DFT results

formula  space group  case  theory  unit cell dimension a [Å]  unit-cell parameter b [Å]  c-axis length [Å]  density ρ [g cm⁻³]  avg. NN distance rNN [Å]  shortest center-to-vertex distance in the Ge coordination polyhedron [Å]
ZnGeCSe  I212121  +4.5% biaxial strain in the (100) plane  PBEsol  4.657  5.332  11.08  5.529  2.127  1.978